Compound, Symmetry, Theory, ΔH_f [eV per atom]
Cs₃RbK₂P₂, "P3m1, trigonal", PBEsol, -0.21